{"compound": "Ru3WO8", "space_group": "Immm", "method": "r²SCAN", "energy of formation [eV/atom]": -1.48}
{"compound": "YSi5", "space_group": "P-1", "method": "r²SCAN", "volume [Å³/atom]": 20.6}